Relaxed structures from a DFT study of S on P's site at the P core of the 90° Shockley partial in InP (F-43m)

They can include metastable forms and reference structures, such as a clean host or a free molecule. Learned potentials proposed many of the starting structures, and made any amorphous part.

The defect in the dipole's cell (In288P287S, charge -3), relaxed in r2SCAN:
576
Lattice="20.4103 -20.5032 0.021 22.9027 20.5032 -0.0398 0 0 16.707" pbc="T T T"
In 23.618 -16.664 0.017
P 23.51 -14.106 0.011
In 18.713 -13.23 0.013
P 11.416 -10.676 0.02
P 18.678 -10.668 0.011
In 21.092 -9.817 0.01
P 21.129 -7.259 0.01
P 28.252 -7.299 0.005
In 30.648 -6.47 0.019
In 8.944 -6.381 0.02
In 16.325 -6.393 0.004
In 23.541 -6.393 0.01
P 30.624 -3.946 0.014
P 37.66 -3.868 0.009
P 8.845 -3.823 0.022
P 16.472 -3.84 0
P 23.68 -3.838 0.005
In 3.963 -2.989 0.011
In 18.921 -2.98 0.01
In 26.1 -2.957 0.011
P 19.355 -0.447 0.006
In 29.251 0.302 0.047
In 1.129 0.424 0.008
In 8.188 0.402 0.043
In 21.772 0.437 0.01
P 22.078 2.99 0.003
P 15.001 3.113 -0.01
In 24.512 3.844 0.012
In 17.376 3.916 0.004
P 31.911 6.295 0.015
P 24.606 6.408 0.001
P 17.436 6.459 0.005
In 27.039 7.233 0.01
In 34.313 7.235 -0.008
In 19.83 7.296 -0.002
P 12.639 9.807 -0.009
P 19.833 9.847 -0.003
P 27.055 9.804 -0.005
In 15.032 10.652 0.012
In 22.233 10.697 -0.01
In 29.478 10.653 0.005
P 14.988 13.194 0.041
P 29.438 13.223 -0.014
P 22.176 13.255 -0.019
In 17.36 14.083 -0.006
In 24.582 14.099 -0.021
P 24.454 16.656 -0.035
In 19.616 17.521 -0.031
In 32.993 -3.11 0.108
P 3.552 -0.448 0.074
In 31.939 3.682 0.065
S 32.833 -0.59 0.154
In 14.529 0.603 0.207
In 12.047 0.6 1.474
P 12.741 -3.725 1.936
In 12.661 -6.306 2.035
P 36.211 -0.438 2.035
In 25.449 0.407 2.048
In 40.884 0.454 2.043
P 11.424 3.044 2.023
In 6.76 3.899 2.04
In 9.071 7.296 2.037
P 17.634 -17.498 2.102
In 20.039 -16.649 2.106
P 19.921 -14.092 2.101
P 27.089 -14.058 2.074
In 15.07 -13.228 2.106
In 22.324 -13.241 2.1
P 15.052 -10.655 2.098
P 22.282 -10.687 2.097
P 29.45 -10.669 2.082
In 31.855 -9.851 2.095
In 10.21 -9.785 2.117
In 17.474 -9.805 2.102
In 24.681 -9.822 2.098
P 24.701 -7.275 2.097
P 31.826 -7.32 2.105
P 10.224 -7.192 2.105
P 17.516 -7.242 2.107
In 19.944 -6.392 2.102
In 27.102 -6.421 2.1
In 34.2 -6.441 2.144
P 27.183 -3.886 2.1
P 5.22 -3.83 2.112
P 20.092 -3.835 2.107
In 22.527 -2.961 2.097
In 29.563 -2.979 2.135
In 36.48 -2.981 2.1
In 7.64 -2.923 2.148
In 15.266 -2.928 2.065
P 15.891 -0.441 2.12
P 22.963 -0.426 2.083
In 4.793 0.427 2.142
In 18.262 0.432 2.113
P 33.253 2.848 2.126
P 4.399 2.974 2.08
P 18.506 2.99 2.088
P 25.741 2.97 2.075
In 28.23 3.753 2.091
In 35.639 3.813 2.084
In 20.905 3.858 2.091
In 13.785 3.951 2.054
P 28.263 6.345 2.079
P 21.003 6.418 2.085
P 35.563 6.39 2.074
P 13.839 6.484 2.084
In 30.706 7.174 2.116
In 16.241 7.288 2.093
In 23.412 7.273 2.086
P 16.233 9.833 2.102
P 23.434 9.837 2.079
P 30.712 9.776 2.086
In 18.625 10.685 2.084
In 25.849 10.683 2.079
P 18.57 13.236 2.077
P 25.807 13.249 2.071
In 20.958 14.098 2.07
In 28.225 14.109 2.076
P 20.831 16.652 2.053
In 23.219 17.509 2.052
P 22.877 20.059 2.051
P 34.139 -3.903 2.212
P 30.266 -0.575 2.16
P 7.245 -0.382 2.262
In 33.743 0.287 2.355
P 12.31 -0.424 3.86
In 11.633 -2.89 4.094
P 39.771 -0.421 4.147
In 37.354 0.454 4.104
P 14.922 2.976 4.124
In 10.268 3.946 4.122
P 10.261 6.487 4.126
P 24.434 16.643 4.147
In 19.638 17.528 4.145
P 21.236 -17.519 4.195
In 23.634 -16.661 4.194
P 16.304 -14.08 4.192
P 23.516 -14.106 4.188
In 18.715 -13.233 4.192
In 25.909 -13.242 4.18
P 11.417 -10.694 4.197
P 18.683 -10.675 4.186
P 25.86 -10.693 4.182
In 13.825 -9.775 4.179
In 21.094 -9.821 4.187
In 28.257 -9.845 4.176
P 21.133 -7.266 4.186
P 28.25 -7.312 4.186
P 13.849 -7.187 4.157
In 30.647 -6.484 4.201
In 16.298 -6.365 4.19
In 23.541 -6.393 4.186
In 9.022 -6.253 4.196
P 30.637 -3.984 4.21
P 37.689 -3.871 4.168
P 16.413 -3.801 4.197
P 23.675 -3.844 4.186
P 9.058 -3.644 4.205
In 3.935 -2.999 4.19
In 18.882 -2.962 4.183
In 26.092 -2.969 4.196
P 3.551 -0.453 4.185
P 19.334 -0.43 4.239
P 26.523 -0.447 4.178
In 29.046 0.277 4.203
In 1.147 0.432 4.168
In 14.706 0.402 4.197
In 21.77 0.434 4.174
P 29.411 2.876 4.186
P 22.093 2.988 4.168
P 36.91 2.995 4.173
P 7.879 3.104 4.151
In 31.932 3.58 4.233
In 17.311 3.841 4.166
In 24.531 3.837 4.157
In 39.316 3.862 4.16
P 31.914 6.233 4.192
P 17.406 6.401 4.175
P 24.622 6.408 4.162
In 27.054 7.248 4.155
In 34.303 7.212 4.166
In 12.656 7.308 4.17
In 19.803 7.26 4.172
P 12.638 9.843 4.171
P 19.819 9.817 4.167
P 27.081 9.827 4.158
In 15.034 10.679 4.186
In 22.219 10.679 4.166
In 29.508 10.697 4.163
P 14.994 13.219 4.202
P 22.165 13.237 4.158
P 29.506 13.288 4.156
In 17.372 14.086 4.165
In 24.569 14.087 4.157
In 32.947 -2.961 4.287
P 32.533 -0.484 4.414
In 8.364 0.586 4.391
In 10.847 0.59 5.661
P 36.262 -0.464 6.179
In 25.322 0.437 6.224
In 40.914 0.446 6.242
P 11.436 3.038 6.183
In 28.181 3.808 6.231
In 13.826 3.865 6.227
P 13.837 6.421 6.237
P 28.242 6.385 6.25
In 30.691 7.191 6.246
In 9.071 7.289 6.227
In 23.412 7.257 6.248
P 30.706 9.787 6.249
In 25.846 10.665 6.245
P 18.577 13.218 6.245
P 25.798 13.229 6.241
In 20.962 14.094 6.248
In 28.214 14.085 6.237
P 20.837 16.649 6.237
In 23.225 17.514 6.242
P 22.924 20.07 6.244
P 17.63 -17.507 6.294
In 20.037 -16.654 6.288
P 19.918 -14.096 6.283
P 27.089 -14.065 6.282
In 15.06 -13.235 6.275
In 22.323 -13.244 6.279
P 15.045 -10.663 6.263
P 22.282 -10.687 6.277
P 29.453 -10.673 6.265
In 10.208 -9.787 6.279
In 17.469 -9.818 6.271
In 24.681 -9.816 6.266
In 31.854 -9.846 6.283
P 17.512 -7.258 6.264
P 24.706 -7.268 6.275
P 31.839 -7.318 6.287
P 10.221 -7.195 6.281
In 19.936 -6.405 6.269
In 27.11 -6.409 6.273
In 34.213 -6.44 6.314
In 12.657 -6.309 6.269
P 5.199 -3.861 6.267
P 20.073 -3.851 6.263
P 27.208 -3.874 6.287
P 34.156 -3.906 6.34
P 12.727 -3.723 6.275
In 22.5 -2.978 6.263
In 36.501 -3.006 6.251
In 7.607 -2.932 6.27
In 15.231 -2.913 6.307
In 29.587 -2.933 6.278
P 30.191 -0.5 6.321
P 6.997 -0.441 6.323
P 22.901 -0.441 6.261
In 4.631 0.419 6.309
In 18.103 0.437 6.313
P 4.388 2.978 6.269
P 18.483 2.983 6.258
P 25.707 2.986 6.253
In 20.897 3.84 6.25
In 35.627 3.801 6.275
In 6.76 3.889 6.267
P 21 6.404 6.256
P 35.555 6.379 6.256
In 16.227 7.271 6.26
P 16.229 9.821 6.266
P 23.43 9.821 6.25
In 18.625 10.669 6.254
P 15.641 -0.376 6.422
P 33.231 2.858 6.376
In 33.797 0.296 6.466
P 10.575 -0.44 8.035
In 28.823 0.373 8.194
In 37.364 0.401 8.25
In 28.276 -9.81 8.349
P 13.877 -7.242 8.333
P 37.683 -3.918 8.333
In 26.048 -2.97 8.343
In 11.26 -2.911 8.267
P 39.77 -0.447 8.334
In 21.742 0.441 8.336
P 29.328 2.93 8.343
P 7.938 2.977 8.33
P 22.072 2.99 8.347
P 15.005 3.11 8.339
In 24.507 3.845 8.337
In 10.297 3.896 8.282
In 39.292 3.851 8.342
P 10.258 6.441 8.305
P 24.604 6.409 8.345
P 17.439 6.457 8.349
In 27.034 7.241 8.34
In 34.287 7.215 8.336
In 12.658 7.258 8.325
In 19.835 7.289 8.347
P 12.645 9.795 8.33
P 19.834 9.841 8.347
P 27.052 9.809 8.34
In 29.478 10.649 8.338
In 22.236 10.688 8.342
P 22.178 13.245 8.338
P 29.437 13.221 8.332
In 17.376 14.044 8.335
In 24.585 14.09 8.334
P 24.459 16.648 8.328
In 19.628 17.499 8.329
P 21.237 -17.523 8.378
In 23.627 -16.657 8.376
P 16.281 -14.091 8.369
P 23.52 -14.099 8.368
In 18.698 -13.241 8.369
In 25.901 -13.197 8.355
P 11.405 -10.692 8.374
P 18.668 -10.679 8.365
P 25.872 -10.653 8.357
In 13.826 -9.816 8.356
In 21.082 -9.826 8.363
P 21.114 -7.269 8.364
P 28.293 -7.266 8.358
In 8.942 -6.38 8.37
In 16.315 -6.402 8.357
In 23.525 -6.403 8.359
In 30.694 -6.42 8.369
P 23.639 -3.851 8.363
P 30.754 -3.881 8.357
P 8.844 -3.823 8.373
P 16.46 -3.847 8.353
In 3.967 -2.994 8.37
In 18.905 -2.986 8.358
P 3.57 -0.451 8.444
P 19.334 -0.452 8.351
P 26.379 -0.433 8.354
In 1.156 0.426 8.399
In 8.188 0.401 8.395
P 36.89 2.94 8.358
In 31.825 3.693 8.382
In 17.38 3.912 8.35
P 31.874 6.302 8.357
In 15.032 10.654 8.357
P 14.988 13.197 8.38
In 33.15 -3.066 8.527
In 14.538 0.599 8.555
P 33.897 -0.604 9.084
In 12.053 0.596 9.823
P 35.92 -0.621 10.107
P 12.739 -3.726 10.289
P 29.87 -0.481 10.336
P 27.087 -14.064 10.427
P 22.281 -10.686 10.448
P 29.444 -10.685 10.433
In 31.855 -9.901 10.437
In 24.681 -9.818 10.447
P 31.832 -7.375 10.436
P 24.705 -7.268 10.445
In 27.109 -6.413 10.438
In 12.659 -6.306 10.388
P 27.191 -3.865 10.427
In 36.483 -3.121 10.425
In 22.483 -2.972 10.449
In 29.594 -3.026 10.422
In 15.264 -2.929 10.42
In 40.87 0.442 10.432
In 25.254 0.456 10.433
P 4.404 2.97 10.437
P 11.427 3.039 10.374
P 18.507 2.989 10.44
P 25.683 2.995 10.442
In 35.511 3.691 10.414
In 28.154 3.816 10.433
In 6.763 3.894 10.394
In 13.79 3.945 10.405
In 20.908 3.854 10.446
P 35.496 6.301 10.419
P 21.005 6.416 10.44
P 28.233 6.39 10.441
P 13.842 6.478 10.434
In 30.676 7.206 10.448
In 9.068 7.282 10.388
In 16.245 7.278 10.439
In 23.416 7.268 10.439
P 16.235 9.823 10.445
P 23.435 9.832 10.435
P 30.702 9.797 10.435
In 18.628 10.674 10.44
In 25.851 10.677 10.434
P 18.571 13.225 10.437
P 25.81 13.243 10.428
In 20.96 14.086 10.428
In 28.228 14.103 10.428
P 20.832 16.64 10.418
In 23.22 17.502 10.413
P 22.865 20.052 10.425
P 17.639 -17.51 10.456
In 20.042 -16.65 10.462
P 19.916 -14.095 10.455
In 15.013 -13.282 10.455
In 22.321 -13.241 10.453
P 15.024 -10.698 10.451
In 10.207 -9.781 10.464
In 17.449 -9.833 10.455
P 17.496 -7.265 10.46
P 10.221 -7.19 10.457
In 34.212 -6.542 10.525
In 19.922 -6.409 10.454
P 5.225 -3.836 10.468
P 20.057 -3.85 10.463
In 7.644 -2.926 10.502
P 15.892 -0.443 10.477
P 22.832 -0.427 10.461
In 4.806 0.425 10.507
In 18.265 0.431 10.469
P 33.003 2.847 10.528
P 34.146 -4.017 10.644
P 7.256 -0.385 10.619
In 32.227 0.368 10.761
P 12.313 -0.424 12.213
In 11.636 -2.889 12.449
P 39.569 -0.435 12.435
In 28.798 0.393 12.44
In 37.069 0.409 12.362
P 21.242 -17.524 12.545
In 23.637 -16.664 12.547
P 16.273 -14.11 12.537
P 23.51 -14.11 12.54
In 18.692 -13.253 12.539
In 25.904 -13.252 12.532
P 11.412 -10.69 12.546
P 18.669 -10.691 12.537
P 25.847 -10.705 12.533
In 28.244 -9.873 12.526
In 13.822 -9.778 12.529
In 21.082 -9.833 12.536
P 21.123 -7.275 12.535
P 28.226 -7.339 12.528
P 13.846 -7.19 12.51
In 30.642 -6.602 12.527
In 16.294 -6.369 12.545
In 23.53 -6.402 12.53
In 9.023 -6.252 12.55
P 30.594 -4.093 12.491
P 37.671 -3.881 12.543
P 23.654 -3.85 12.528
In 3.938 -3.004 12.545
In 18.872 -2.965 12.548
In 26.064 -2.984 12.516
P 3.551 -0.458 12.542
P 26.39 -0.438 12.521
In 1.147 0.426 12.529
P 29.339 2.928 12.54
P 14.924 2.976 12.48
P 22.08 2.992 12.539
P 36.85 2.962 12.481
P 7.881 3.099 12.504
In 17.314 3.838 12.521
In 39.284 3.829 12.486
In 10.271 3.938 12.475
In 24.51 3.854 12.54
P 17.406 6.399 12.528
P 24.615 6.42 12.531
P 10.259 6.477 12.478
In 34.299 7.22 12.509
In 12.656 7.29 12.523
In 19.804 7.259 12.529
In 27.046 7.259 12.536
P 12.638 9.823 12.524
P 19.819 9.818 12.529
P 27.079 9.834 12.524
In 15.044 10.627 12.547
In 22.22 10.674 12.523
In 29.505 10.702 12.523
P 22.166 13.233 12.518
P 29.507 13.291 12.512
In 17.372 14.068 12.528
In 24.571 14.082 12.513
P 24.437 16.638 12.505
In 19.615 17.526 12.49
P 16.405 -3.805 12.555
P 9.061 -3.643 12.56
P 19.308 -0.431 12.615
In 14.709 0.402 12.554
In 21.732 0.443 12.582
In 31.835 3.741 12.611
P 31.873 6.331 12.563
P 15.01 13.161 12.58
In 32.892 -3.147 12.697
In 8.37 0.583 12.748
P 32.18 -0.672 13.201
In 10.851 0.588 14.019
P 30.207 -0.637 14.293
In 40.81 0.433 14.533
P 11.437 3.037 14.54
P 17.616 -17.512 14.615
In 20.028 -16.663 14.626
P 19.908 -14.103 14.628
P 27.084 -14.072 14.634
In 22.314 -13.25 14.628
In 15.07 -13.226 14.627
P 15.049 -10.657 14.613
P 22.273 -10.693 14.627
P 29.444 -10.686 14.616
In 31.85 -9.874 14.637
In 10.211 -9.783 14.635
In 17.474 -9.815 14.624
In 24.672 -9.826 14.618
P 17.518 -7.255 14.617
P 24.692 -7.276 14.621
P 31.822 -7.345 14.644
P 10.223 -7.192 14.635
In 19.943 -6.402 14.624
In 27.097 -6.437 14.619
In 12.659 -6.307 14.623
P 5.202 -3.862 14.623
P 27.161 -3.891 14.611
P 20.085 -3.848 14.619
P 12.727 -3.721 14.631
In 29.567 -3.122 14.568
In 22.514 -2.975 14.627
In 36.467 -3.026 14.626
In 7.61 -2.933 14.625
P 36.15 -0.472 14.551
P 22.93 -0.438 14.64
P 4.389 2.976 14.622
P 18.478 2.986 14.62
P 25.702 2.99 14.63
In 20.891 3.845 14.622
In 28.17 3.798 14.642
In 35.643 3.838 14.607
In 6.761 3.884 14.619
In 13.825 3.866 14.584
P 13.835 6.422 14.598
P 20.996 6.408 14.618
P 28.244 6.376 14.627
P 35.559 6.404 14.598
In 9.068 7.277 14.578
In 16.23 7.259 14.619
In 23.407 7.263 14.618
P 16.235 9.806 14.636
P 23.43 9.825 14.612
P 30.703 9.807 14.618
In 18.623 10.676 14.616
In 25.846 10.668 14.611
P 18.57 13.231 14.618
P 25.8 13.231 14.6
In 20.957 14.102 14.601
In 28.216 14.085 14.595
P 20.822 16.661 14.584
In 23.213 17.52 14.587
P 22.852 20.071 14.565
In 34.208 -6.508 14.675
P 34.144 -3.969 14.725
In 15.231 -2.912 14.666
P 7.001 -0.443 14.677
In 4.636 0.418 14.66
In 18.093 0.44 14.69
In 25.357 0.44 14.662
P 33.235 2.926 14.668
In 30.679 7.22 14.653
P 15.633 -0.373 14.785
In 33.78 0.416 14.809
P 10.575 -0.44 16.391
In 11.26 -2.911 16.623
P 26.662 -0.447 16.648
In 37.31 0.453 16.645
In 10.296 3.899 16.638
P 21.224 -17.525 16.72
P 16.299 -14.074 16.718
In 25.892 -13.21 16.707
P 25.856 -10.668 16.709
In 13.838 -9.802 16.709
In 28.259 -9.836 16.703
P 13.886 -7.23 16.686
P 39.726 -0.428 16.659
P 29.448 2.892 16.683
P 7.938 2.978 16.686
P 36.91 2.997 16.684
In 39.318 3.866 16.677
P 10.256 6.445 16.661
In 12.655 7.268 16.685
